DFT results

When the (110) surface of Ti4IrAu (P4/mmm) (4.3 Å film) is calculated with BLYP, the work function is 3.75 eV.